cubic zinc monosulfide, uniaxial strain ∥ [110]: +2% by MACE-MPA-0 (machine-learned potential) => energy relative to the unstrained cell 2.057 meV/atom, uniaxial stress, positive in tension 1.629 GPa
α-dilithium oxide, +1.2% biaxial strain parallel to (111) by DFT (r2SCAN) => energy relative to the unstrained cell -0.006 meV/atom, mean in-plane stress, positive in tension 1.538 GPa
rock salt lead monotelluride, (001) biaxial strain, ε∥ = +2.25%, ε⊥ = 0 by GFN1-xTB (tight binding) => energy relative to the unstrained cell 27.43 meV/atom, mean in-plane stress, positive in tension 6.099 GPa
HT-lithium cobalt dioxide, (101̄0) biaxial strain, ε∥ = -3%, ε⊥ = 0 by DFT-PBEsol => energy relative to the unstrained cell 18.14 meV/atom
ordered In₀.₅Ga₀.₅N [P4̄m2], -1% biaxial strain parallel to (110) by SevenNet-l3i5+D3(BJ) (machine-learned potential) => energy relative to the unstrained cell 1.431 meV/atom, mean in-plane stress, positive in tension -1.707 GPa
SrZn₂Sb₂ [P3̄m1], (0001) biaxial strain, ε∥ = +4.5%, ε⊥ = 0 by DFT-PBE => energy relative to the unstrained cell 32.98 meV/atom, mean in-plane stress, positive in tension 3.797 GPa
YScAlN₃ [P3m1], -1% biaxial strain parallel to (0001) by PW91 => energy relative to the unstrained cell 3.412 meV/atom, mean in-plane stress, positive in tension -4.630 GPa
HfSiC2 [R3m], +1% uniaxial strain along [0001] by DFT-PBEsol => energy relative to the unstrained cell 1.235 meV/atom, uniaxial stress, positive in tension 3.221 GPa
moissanite-6H (carborundum), uniaxial strain ∥ [0001]: -0.8% by GFN1-xTB (tight binding) => energy relative to the unstrained cell 0.967 meV/atom, uniaxial stress, positive in tension -3.439 GPa
zinc blende ZnSe [F4̄3m], -1% biaxial strain parallel to (001) by MACE-MPA-0 (machine-learned potential) => energy relative to the unstrained cell 1.048 meV/atom, mean in-plane stress, positive in tension -0.713 GPa
B11 TiAg [P4/nmm], -1.5% biaxial strain in the (001) plane by MACE-MPA-0 (machine-learned potential) => energy relative to the unstrained cell 2.629 meV/atom, mean in-plane stress, positive in tension -1.628 GPa
RbYS₂ [R3̄m], +1.6% biaxial strain parallel to (0001) by SevenNet-l3i5 (machine-learned potential) => energy relative to the unstrained cell 3.738 meV/atom, mean in-plane stress, positive in tension 1.327 GPa
ordered Sc₀.₅Ga₀.₅N [P3m1], -1% biaxial strain parallel to (0001) by MACE-MPA-0 (machine-learned potential) => energy relative to the unstrained cell 1.538 meV/atom, mean in-plane stress, positive in tension -1.933 GPa
wurtzite zinc monoxide, +1.2% biaxial strain parallel to (0001) by Tersoff (force field) => energy relative to the unstrained cell 2.334 meV/atom, mean in-plane stress, positive in tension 2.648 GPa
BeZn₂S₃ [P3m1], (101̄0) biaxial strain, ε∥ = +3%, ε⊥ = 0 by PET-OMat-S+D3(BJ) (machine-learned potential) => energy relative to the unstrained cell 18.46 meV/atom, mean in-plane stress, positive in tension 5.261 GPa
ordered ZnS₀.₅Se₀.₅ [P4̄m2], -2% biaxial strain parallel to (001) by Stillinger-Weber (force field) => energy relative to the unstrained cell 5.660 meV/atom, mean in-plane stress, positive in tension -2.183 GPa
fluorite calcium difluoride, +2% biaxial strain parallel to (111) by PET-OMat-S (machine-learned potential) => energy relative to the unstrained cell 4.061 meV/atom, mean in-plane stress, positive in tension 2.256 GPa
ordered In₀.₅Al₀.₅P [P4̄m2], -3.6% axial strain along [100] at fixed cross-section by DFT-PBE => energy relative to the unstrained cell 13.02 meV/atom, uniaxial stress, positive in tension -5.052 GPa
zinc blende aluminium arsenide [F4̄3m], uniaxial strain ∥ [001]: +1.5% by DFT (LDA) => energy relative to the unstrained cell 1.233 meV/atom, uniaxial stress, positive in tension 1.201 GPa
Föppl-structure dilithium peroxide, -3% biaxial strain parallel to (112̄0) by PET-OMat-S (machine-learned potential) => energy relative to the unstrained cell 8.939 meV/atom, mean in-plane stress, positive in tension -6.100 GPa
wurtzite AlN [P63mc], -2% biaxial strain in the (0001) plane by MEAM (force field) => energy relative to the unstrained cell 9.765 meV/atom, mean in-plane stress, positive in tension -7.745 GPa
ordered Ga₀.₅Al₀.₅N [R3̄m], +1.6% axial strain along [0001] at fixed cross-section by DFT-PBEsol => energy relative to the unstrained cell 4.021 meV/atom, uniaxial stress, positive in tension 9.212 GPa
zinc blende boron monophosphide [F4̄3m], uniaxial strain ∥ [111]: +0.75% by MACE-MPA-0 (machine-learned potential) => energy relative to the unstrained cell 0.668 meV/atom, uniaxial stress, positive in tension 2.462 GPa
AlBNAs [R3m], +1.6% biaxial strain parallel to (101̄0) by DFT (r2SCAN) => energy relative to the unstrained cell 7.273 meV/atom, mean in-plane stress, positive in tension 5.824 GPa
fluorite-type lanthanum dihydride [Fm3̄m], (001) biaxial strain, ε∥ = +1%, ε⊥ = 0 by PET-MAD-S 1.6 (machine-learned potential) => energy relative to the unstrained cell 1.018 meV/atom, mean in-plane stress, positive in tension 1.083 GPa
ZnTe [F-43m], +1% biaxial strain in the (111) plane by bond-order (force field) => energy relative to the unstrained cell 1.632 meV/atom, mean in-plane stress, positive in tension 0.936 GPa
ordered Ge₀.₇₅Si₀.₂₅ [P4̄m2], -1.5% biaxial strain parallel to (001) by MACE-MPA-0 (machine-learned potential) => energy relative to the unstrained cell 3.792 meV/atom, mean in-plane stress, positive in tension -1.821 GPa
red copper oxide [Pn3̄m], uniaxial strain ∥ [001]: +0.5% by PBE+D3(BJ) => energy relative to the unstrained cell 0.018 meV/atom, uniaxial stress, positive in tension 0.090 GPa
wurtzite GaN [P63mc], +1.6% biaxial strain in the (11-20) plane, other dimensions held by DFT-PBEsol => energy relative to the unstrained cell 6.814 meV/atom
antifluorite diberyllium carbide, +1.6% biaxial strain parallel to (001) by DFT-PBE => energy relative to the unstrained cell 5.409 meV/atom, mean in-plane stress, positive in tension 8.807 GPa
SnSi3 [Fmm2], +0.5% biaxial strain in the (001) plane by optB88-vdW => energy relative to the unstrained cell 0.465 meV/atom, mean in-plane stress, positive in tension 0.600 GPa
α-wolfram, -1% biaxial strain parallel to (111) by MACE-MPA-0 (machine-learned potential) => energy relative to the unstrained cell 5.813 meV/atom, mean in-plane stress, positive in tension -5.916 GPa